Q: What does DFT-HSE06 give for intermetallic V$_6$Mo$_5$In (Immm)?
A: The mean density of states in a window of roughly ±0.4 eV centred on E$_F$ is 0.588 states/eV per atom.

Q: What does r2SCAN+D3(BJ) give for S-site P (PS) (site 2 of 4) in Hf$_2$S$_2$SeTe (P1) (1 in 8)?
A: The mean density of states in a window of roughly ±0.4 eV centred on E$_F$ is 0.206 states/eV per atom.

Q: What does DFT-r2SCAN give for Al-site Pb (PbAl) (3-fold site) in Hf$_2$Al$_2$Si$_2$C$_5$ (R3m) (1 in 8)?
A: The mean density of states in a window of roughly ±0.4 eV centred on E$_F$ is 0.205 states/eV per atom.

Task: estimate the DFT-PBEsol result for Al-site Pb (PbAl) (site 1 of 2) in intermetallic Ni$_4$ZnAl$_3$ (P4/mmm) (1 in 12).
Answer: mean density of states in a window of roughly ±0.4 eV centred on E$_F$ 0.455 states/eV per atom

Q: What does DFT-HSE06 give for intermetallic YPd$_3$Ga$_4$ (P4/mmm)?
A: The mean density of states in a window of roughly ±0.4 eV centred on E$_F$ is 0.400 states/eV per atom.

Task: estimate the MVS result for Mo-site Sr (SrMo) (site 1 of 2) in molybdenum nitride MoN (P6$_3$/mmc) (1 in 16).
Answer: mean density of states in a window of roughly ±0.4 eV centred on E$_F$ 0.378 states/eV per atom

Q: What does DFT (LDA) give for the cobalt nickel indium antimonide CoNi$_2$InSb (P$\bar{6}$m2)?
A: The mean density of states in a window of roughly ±0.4 eV centred on E$_F$ is 0.832 states/eV per atom.

Q: What does DFT-HSE06 give for a neutral C interstitial defect ($\mathrm{C_{i}}$) in tantalum tungsten molybdenum nitride TaWMo$_2$N$_4$ (C2) (24-atom cell)?
A: The mean density of states in a window of roughly ±0.4 eV centred on E$_F$ is 0.318 states/eV per atom.

Q: What does DFT-HSE06 give for Te-site P ($\mathrm{P_{Te}}$) (6-fold site) in a sheet of vanadium telluride VTe$_5$ (1 in 30)?
A: The mean density of states in a window of roughly ±0.4 eV centred on E$_F$ is 0.150 states/eV per atom, the spin polarization near the Fermi level is 19.69 %, the total magnetic moment per cell is 6.513 μB and the highest spin magnetic moment among all atomic sites is 1.801 μB.

Task: estimate the DFT-PBEsol result for a neutral Ag monovacancy (VAg) (site 3 of 3) in intermetallic La$_4$Pd$_2$Ag$_5$ (P$\bar{1}$) (33-atom cell).
Answer: mean density of states in a window of roughly ±0.4 eV centred on E$_F$ 0.701 states/eV per atom

Q: What does DFT-HSE06 give for intermetallic Mn$_2$Zn$_5$Ga (Pbam)?
A: The mean density of states in a window of roughly ±0.4 eV centred on E$_F$ is 0.301 states/eV per atom, the spin polarization near the Fermi level is -34.37 % and the highest spin magnetic moment among all atomic sites is 3.792 μB.

Q: What does r2SCAN+rVV10 give for Zn-site Cd (CdZn) in intermetallic Mg$_3$AuZn$_2$ (P4/mmm) (1 in 8)?
A: The mean density of states in a window of roughly ±0.4 eV centred on E$_F$ is 0.272 states/eV per atom.

Q: What does r2SCAN+D3(BJ) give for I on the S site (I_{S}) (site 1 of 6) in WVS3Se (P3m1, No. 156) (1/18 substitution)?
A: The mean density of states in a window of roughly ±0.4 eV centred on E$_F$ is 0.272 states/eV per atom, the spin polarization near the Fermi level is -42.98 %, the total magnetic moment per cell is 5.004 μB and the highest spin magnetic moment among all atomic sites is 0.844 μB.

Q: What does SCAN+rVV10 give for a neutral N monovacancy (VN) in Ba$_4$SrB$_3$N$_6$ (Im$\bar{3}$m) (28-atom cell)?
A: The mean density of states in a window of roughly ±0.4 eV centred on E$_F$ is 0.410 states/eV per atom.

Q: What does DFT-r2SCAN give for Ru-site Fe (FeRu) in four-layer hexagonal BaRuO$_3$ (1 in 8) (remark: doubtful: the cells may be in different spin or electronic states, so their differences needn't come from the stated change)?
A: The mean density of states in a window of roughly ±0.4 eV centred on E$_F$ is 0.301 states/eV per atom.

Task: estimate the DFT-HSE06 result for the neutral Ti self-interstitial ($\mathrm{Ti_{i}}$) in ZrTiCSe (P6$_3$mc) (32-atom cell).
Answer: mean density of states in a window of roughly ±0.4 eV centred on E$_F$ 0.267 states/eV per atom

Task: estimate the mBEEF result for intermetallic La$_{14}$YAl (P4/mmm).
Answer: mean density of states in a window of roughly ±0.4 eV centred on E$_F$ 1.483 states/eV per atom

Task: estimate the DFT-HSE06 result for a neutral Y monovacancy (VY) in intermetallic YPt$_4$GaAl$_2$ (R$\bar{3}$m) (32-atom cell).
Answer: mean density of states in a window of roughly ±0.4 eV centred on E$_F$ 0.279 states/eV per atom

Task: estimate the DFT-r2SCAN result for In-site Ga (GaIn) in intermetallic Mg$_2$TiRh$_4$In (P4/mmm) (1 in 4).
Answer: mean density of states in a window of roughly ±0.4 eV centred on E$_F$ 0.261 states/eV per atom

Task: estimate the DFT-PBEsol result for a neutral Au antisite on the Cu site (AuCu) (site 2 of 2) in intermetallic MnAu$_{12}$Cu$_3$ (P4/mmm) (32-atom cell) (remark: doubtful).
Answer: mean density of states in a window of roughly ±0.4 eV centred on E$_F$ 0.365 states/eV per atom

Task: estimate the PBEsol+SOC result for Pu2AsP (P4/mmm).
Answer: mean density of states in a window of roughly ±0.4 eV centred on E$_F$ 2.505 states/eV per atom, highest spin magnetic moment among all atomic sites 4.431 μB, highest atom-resolved orbital moment m$_L$ in absolute value 2.937 μB and E$_{mix}$ (ref. PuAs and PuP, both Fm$\bar{3}$m) 18.11 meV/atom

Q: What does DFT-PBEsol give for a neutral Ru-on-Co antisite in RuRhCo (P3m1) (27-atom cell)?
A: The mean density of states in a window of roughly ±0.4 eV centred on E$_F$ is 1.257 states/eV per atom, the spin polarization near the Fermi level is -6.56 % and the highest spin magnetic moment among all atomic sites is 1.387 μB.

Task: estimate the DFT-r2SCAN result for a neutral Zn monovacancy (VZn) (site 1 of 5) in intermetallic Sr$_2$Zn$_7$In (P$\bar{4}$m2) (30-atom cell).
Answer: mean density of states in a window of roughly ±0.4 eV centred on E$_F$ 0.461 states/eV per atom

Task: estimate the DFT-PBEsol result for intermetallic Cu$_5$AlZnGa (Fmm2).
Answer: mean density of states in a window of roughly ±0.4 eV centred on E$_F$ 0.223 states/eV per atom

Task: estimate the DFT-r2SCAN result for the titanium tantalum tungsten nitride TiTa$_3$W$_2$N$_6$ (P3m1).
Answer: mean density of states in a window of roughly ±0.4 eV centred on E$_F$ 0.319 states/eV per atom, spin polarization near the Fermi level -17.89 % and highest spin magnetic moment among all atomic sites 0.351 μB

Task: estimate the DFT-HSE06 result for a neutral Cr monovacancy (VCr) in intermetallic Cr$_2$Co (I4/mmm) (27-atom cell).
Answer: mean density of states in a window of roughly ±0.4 eV centred on E$_F$ 0.583 states/eV per atom

Task: estimate the HISS+SOC result for a neutral O interstitial defect ($\mathrm{O_{i}}$) in Ta$_4$Al$_2$CN (P$\bar{3}$m1) (32-atom cell).
Answer: mean density of states in a window of roughly ±0.4 eV centred on E$_F$ 0.236 states/eV per atom

Q: What does DFT (LDA) give for Al substituting for Zn in Mn4ZnN3 (P63/mmc) (25% Al)?
A: The mean density of states in a window of roughly ±0.4 eV centred on E$_F$ is 0.679 states/eV per atom, the spin polarization near the Fermi level is -18.68 %, the total magnetic moment per cell is 31.88 μB and the highest spin magnetic moment among all atomic sites is 2.332 μB.

Q: What does r2SCAN+D3(BJ) give for a neutral Se monovacancy (VSe) in NbSiSe (P4/nmm) (48-atom cell)?
A: The mean density of states in a window of roughly ±0.4 eV centred on E$_F$ is 0.407 states/eV per atom.

Task: estimate the optB88-vdW result for Co-site Fe (FeCo) (next to 4 Ge and 4 Si) in Co$_2$Ni$_2$Ge$_3$Si$_5$ (Cm) (16.7% Fe).
Answer: mean density of states in a window of roughly ±0.4 eV centred on E$_F$ 0.282 states/eV per atom

Task: estimate the PBEsol+D3(BJ) result for Mg2Au (Pnma).
Answer: mean density of states in a window of roughly ±0.4 eV centred on E$_F$ 0.334 states/eV per atom

Task: estimate the DFT-HSE06 result for Zn-site Al (AlZn) in intermetallic ZrAgZn$_2$ (Fm$\bar{3}$m) (1 in 16).
Answer: mean density of states in a window of roughly ±0.4 eV centred on E$_F$ 0.362 states/eV per atom